First-principles data

- a-InGaZnO (In:Ga:Zn = 1:1:2), In atom (bonded to 5 O; 3.56 Å from the defect) at interstitial H (charge -1; as a hydroxyl; nearest metals Zn at 2.2 Å, In at 2.4 Å, Zn at 2.4 Å, Zn at 2.7 Å and Zn at 3.0 Å): HSE06 on r²SCAN geometries (remark: such values missed their lab check, which had only other elements; a learned potential made the glass; it may ionize in a larger cell; metals trap two of the electrons, and in HSE06 such forms are almost never as stable as charge +1) ¹¹⁵In C_Q -180 MHz
- indium zinc oxide (amorphous, 5 In per 1 Zn), In atom (bonded to 6 O; 2.95 Å from the defect) at interstitial H (charge -1; as a hydroxyl; nearest metals In at 2.6 Å, In at 2.6 Å, In at 2.7 Å, Zn at 2.9 Å and In at 2.9 Å): HSE06 on r²SCAN geometries (remark: such values missed their lab check, which had only other elements; a learned potential made the glass; it may ionize in a larger cell; metals trap two of the electrons, and in HSE06 such forms are almost never as stable as charge +1; includes a lasting rearrangement of the glass) ¹¹⁵In C_Q -123 MHz
- amorphous In-Ga-Zn oxide (In:Ga:Zn = 4:1:1), In atom (bonded to 6 O; 3.07 Å from the defect) at interstitial H (charge -1; as H on metal; nearest metals Ga at 1.6 Å, In at 2.0 Å, In at 3.1 Å, In at 3.3 Å and In at 3.4 Å): HSE06 on r²SCAN geometries (remark: such values missed their lab check, which had only other elements; a learned potential made the glass; usually not the lowest form at this charge; includes a lasting rearrangement of the glass) ¹¹⁵In C_Q 168 MHz
- a-InGaZnO (In:Ga:Zn = 3:1:1), In atom (bonded to 5 O; 3.37 Å from the defect) at an O vacancy with one H 3.9 Å away (charge -1; as H on metal; the missing O was bonded to 2 In and 1 Zn; the metals nearest to the vacant site are Ga at 1.1 Å, Zn at 1.8 Å, Zn at 2.0 Å, In at 3.3 Å and Zn at 3.4 Å): LAK on r²SCAN geometries (remark: such values missed their lab check, which had only other elements; a learned potential made the glass; it may ionize in a larger cell; metals trap two of the electrons, and in HSE06 such forms are almost never as stable as charge +1) ¹¹⁵In C_Q 218 MHz
- indium gallium oxide (amorphous, 1 In per 1 Ga), In atom (bonded to 5 O; 2.91 Å from the defect) at an O vacancy holding one H (charge +1; as H on metal; the missing O was bonded to 2 In and 2 Ga; nearest metals Ga at 2.1 Å, In at 2.2 Å, Ga at 2.4 Å, In at 2.9 Å and In at 3.4 Å): LAK on r²SCAN geometries (remark: such values missed their lab check, which had only other elements; a learned potential made the glass; the structure isn't a minimum in HSE06; the sign means little, as η is near 1) ¹¹⁵In C_Q -213 MHz
- indium gallium oxide (amorphous, 1 In per 2 Ga), In atom (bonded to 6 O; 2.82 Å from the defect) at interstitial H (charge +1; as a hydroxyl; nearest metals Ga at 2.4 Å, In at 2.8 Å, Ga at 2.8 Å, In at 3.0 Å and Ga at 3.1 Å): HSE06 on r²SCAN geometries (remark: such values missed their lab check, which had only other elements; a learned potential made the glass) ¹¹⁵In C_Q 201 MHz
- indium gallium oxide (amorphous, 1 In per 5 Ga), In atom (bonded to 6 O; 3.84 Å from the defect) at an O vacancy (charge 0; the missing O was bonded to 1 In and 2 Ga; nearest metals Ga at 1.5 Å, Ga at 1.7 Å, In at 2.2 Å, Ga at 3.5 Å and Ga at 3.6 Å): HSE06 on r²SCAN geometries (remark: such values missed their lab check, which had only other elements; a learned potential made the glass; the sign means little, as η is near 1) ¹¹⁵In C_Q -258 MHz
- amorphous InGaZnO₄ generated with a cooling rate of 270 K/ps, In atom (bonded to 5 O; 2.77 Å from the defect) at an O vacancy with one H 4.0 Å away (charge +1; as H on metal; the missing O was bonded to 1 In and 2 Zn; the metals nearest to the vacant site are Zn at 1.8 Å, In at 2.2 Å, Zn at 2.3 Å, In at 2.8 Å and Ga at 3.1 Å): HSE06 on r²SCAN geometries (remark: such values missed their lab check, which had only other elements; a learned potential made the glass; includes a lasting rearrangement of the glass) ¹¹⁵In C_Q 258 MHz
- a-InGaZnO (In:Ga:Zn = 3:2:1), In atom (with a share of the trapped electrons; neighbours O at 2.25, 2.30, 2.31, 2.34 and 2.44 Å; nearest metal In at 3.09 Å; 3.0 Å from the defect) at interstitial H (charge -1; as a hydroxyl; nearest metals Ga at 2.5 Å, In at 2.7 Å, In at 2.9 Å, In at 2.9 Å and In at 3.0 Å): r²SCAN (remark: such values missed their lab check, which had only other elements; a learned potential made the glass; it may ionize in a larger cell; metals trap two of the electrons, and in HSE06 such forms are almost never as stable as charge +1; includes a lasting rearrangement of the glass) ¹¹⁵In C_Q -199 MHz, asymmetry η_Q of the quadrupole coupling tensor 0.80
- indium gallium oxide (amorphous, 2 In per 1 Ga), In atom (bonded to 6 O; 3.51 Å from the defect) at interstitial H (charge -1; as a hydroxyl; nearest metals In at 2.4 Å, In at 2.5 Å, In at 2.5 Å, In at 2.9 Å and Ga at 3.2 Å): HSE06 on r²SCAN geometries (remark: such values missed their lab check, which had only other elements; a learned potential made the glass; it may ionize in a larger cell; metals trap two of the electrons, and in HSE06 such forms are almost never as stable as charge +1; includes a lasting rearrangement of the glass) ¹¹⁵In C_Q 249 MHz
- a-InGaZnO (In:Ga:Zn = 2:1:3), In atom (bonded to 5 O at 2.05 to 2.27 Å), defect-free, quenched sample 3: r²SCAN (remark: such values missed their lab check, which had only other elements; a learned potential made the glass) ¹¹⁵In C_Q -139 MHz, asymmetry η_Q of the quadrupole coupling tensor 0.48
- In₂O₃ in the amorphous state, In atom (bonded to 5 O and 1 H; to 5 O without the defect; 1.98 Å from the defect) at interstitial H (charge -1; as H on metal; nearest metals In at 1.9 Å, In at 2.0 Å, In at 2.8 Å, In at 3.3 Å and In at 3.6 Å): HSE06 on r²SCAN geometries (remark: such values missed their lab check, which had only other elements; a learned potential made the glass; usually not the lowest form at this charge) ¹¹⁵In C_Q -143 MHz
- a-InGaZnO (In:Ga:Zn = 1:4:1), In atom (bonded to 5 O and 1 H; to 6 O without the defect; 2.17 Å from the defect) at an O vacancy holding two H (charge 0; as two H on metals; the missing O was bonded to 1 In, 1 Ga and 2 Zn; nearest metals Zn at 1.9 Å, Zn at 2.0 Å, In at 2.2 Å, Ga at 2.3 Å and Ga at 3.6 Å): HSE06 on r²SCAN geometries (remark: such values missed their lab check, which had only other elements; a learned potential made the glass; includes a lasting rearrangement of the glass) ¹¹⁵In C_Q 357 MHz
- indium zinc oxide (amorphous, 1 In per 2 Zn), In atom (bonded to 5 O; to 6 O without the defect; 2.48 Å from the defect) at an O vacancy holding one H (charge -1; as H on metal; the missing O was bonded to 2 In and 2 Zn; nearest metals Zn at 1.9 Å, In at 2.1 Å, Zn at 2.4 Å, In at 2.5 Å and Zn at 2.9 Å): r²SCAN (remark: such values missed their lab check, which had only other elements; a learned potential made the glass; it may ionize in a larger cell; metals trap two of the electrons, and in HSE06 such forms are almost never as stable as charge +1; includes a lasting rearrangement of the glass) ¹¹⁵In C_Q 265 MHz, asymmetry η_Q of the quadrupole coupling tensor 0.61
- amorphous In-Ga-Zn oxide (In:Ga:Zn = 2:1:2), In atom (bonded to 6 O; 2.50 Å from the defect) at interstitial H (charge +1; as a hydroxyl; nearest metals In at 2.5 Å, In at 2.5 Å, In at 2.7 Å, Zn at 3.0 Å and In at 3.3 Å): HSE06 on r²SCAN geometries (remark: such values missed their lab check, which had only other elements; a learned potential made the glass) ¹¹⁵In C_Q 266 MHz
- a-InGaZnO (In:Ga:Zn = 2:3:1), In atom (bonded to 6 O at 2.03 to 2.26 Å), defect-free, quenched sample 5: HSE06 on r²SCAN geometries (remark: such values missed their lab check, which had only other elements; a learned potential made the glass) ¹¹⁵In C_Q -230 MHz
- amorphous In-Ga-Zn oxide (In:Ga:Zn = 5:1:6), In atom (bonded to 6 O at 2.08 to 2.35 Å), defect-free, quenched sample 7: r²SCAN (remark: such values missed their lab check, which had only other elements; a learned potential made the glass) ¹¹⁵In C_Q -199 MHz, asymmetry η_Q of the quadrupole coupling tensor 0.40
- a-InGaZnO (In:Ga:Zn = 1:3:6), In atom (bonded to 5 O; 2.91 Å from the defect) at interstitial H (charge +1; as a hydroxyl; nearest metals Zn at 2.3 Å, Zn at 2.4 Å, Zn at 2.8 Å, Zn at 2.9 Å and In at 2.9 Å): r²SCAN (remark: such values missed their lab check, which had only other elements; a learned potential made the glass) ¹¹⁵In C_Q 117 MHz, asymmetry η_Q of the quadrupole coupling tensor 0.76
- indium zinc oxide (amorphous, 1 In per 3 Zn), In atom (bonded to 4 O; to 5 O without the defect; 2.41 Å from the defect) at an O vacancy holding one H (charge +1; as H on metal; the missing O was bonded to 2 In and 2 Zn; nearest metals Zn at 1.9 Å, Zn at 2.2 Å, In at 2.4 Å, In at 2.4 Å and Zn at 3.1 Å): HSE06 on r²SCAN geometries (remark: such values missed their lab check, which had only other elements; a learned potential made the glass) ¹¹⁵In C_Q 199 MHz
- indium zinc oxide (amorphous, 1 In per 1 Zn), In atom (bonded to 5 O; 3.71 Å from the defect) at an O vacancy (charge +2; the missing O was bonded to 1 In and 3 Zn; nearest metals In at 1.9 Å, Zn at 2.2 Å, Zn at 2.6 Å, Zn at 3.0 Å and Zn at 3.3 Å): LAK on r²SCAN geometries (remark: such values missed their lab check, which had only other elements; a learned potential made the glass; includes a lasting rearrangement of the glass) ¹¹⁵In C_Q 141 MHz
- indium zinc oxide (amorphous, 2 In per 1 Zn), In atom (bonded to 6 O at 2.17 to 2.33 Å), defect-free, quenched sample 4: r²SCAN (remark: such values missed their lab check, which had only other elements; a learned potential made the glass) ¹¹⁵In C_Q -150 MHz, asymmetry η_Q of the quadrupole coupling tensor 0.26
- a-InGaZnO (In:Ga:Zn = 2:1:1), In atom (neighbours O at 2.11, 2.18, 2.22, 2.32 and 2.50 Å; H at 1.75 Å; nearest metal In at 3.17 Å; 1.75 Å from the defect) at interstitial H (charge -1; as H on metal; nearest metals In at 1.8 Å, In at 2.1 Å, In at 2.8 Å, Ga at 3.1 Å and In at 3.2 Å): LAK on r²SCAN geometries (remark: such values missed their lab check, which had only other elements; a learned potential made the glass; usually not the lowest form at this charge) ¹¹⁵In C_Q -389 MHz, asymmetry η_Q of the quadrupole coupling tensor 0.83
- amorphous In-Ga-Zn oxide (In:Ga:Zn = 1:2:1), In atom (bonded to 6 O at 2.15 to 2.30 Å), defect-free, quenched sample 6: r²SCAN (remark: such values missed their lab check, which had only other elements; a learned potential made the glass) ¹¹⁵In C_Q 199 MHz, asymmetry η_Q of the quadrupole coupling tensor 0.34
- a-InGaZnO (In:Ga:Zn = 10:1:1), In atom (bonded to 6 O; 3.01 Å from the defect) at interstitial H (charge +1; as a hydroxyl; nearest metals Zn at 2.5 Å, In at 2.8 Å, In at 2.9 Å, In at 3.0 Å and In at 3.0 Å): r²SCAN (remark: such values missed their lab check, which had only other elements; a learned potential made the glass; the structure isn't a minimum in HSE06; includes a lasting rearrangement of the glass) ¹¹⁵In C_Q -168 MHz, asymmetry η_Q of the quadrupole coupling tensor 0.56